First-principles data

At the r2SCAN level, PdPt2In4 (space group R-3m) shows a mean Bader charge on palladium atoms of -0.54 e, a mean Bader charge on platinum atoms of -1.15 e and a mean Bader charge on indium atoms of 0.71 e. At the r2SCAN level, FeAl3 (space group Cmcm) shows a volume dependence of the magnetic moment, ∂ln m/∂ln V of 2.66 and a modulus of hydrostatic compression of 109 GPa.